* monoclinic hafnium dioxide, substitutional lutetium on the hafnium site next to substitutional tin on the hafnium site (Lu_Hf–Sn_Hf), charge +1, spin 1, about C1 symmetry, nucleus: Hf with 7 O at 2.01 to 2.34 Å, 3.77 Å from the atom with the most spin: DD-PBE0 on HSE06 geometries net spin on the atom (in its Voronoi cell) -0.016 electrons
* 4H-SiC (P63mc), interstitial Rh, 4H polytype, charge 0, spin 1/2, about C1 symmetry, nucleus: Si with 3 C at 1.84 to 1.99 Å and 1 Rh at 2.14 Å, 2.66 Å from the atom with the most spin: PBEsol on HSE06 geometries net spin on the atom (in its Voronoi cell) 0.034 electrons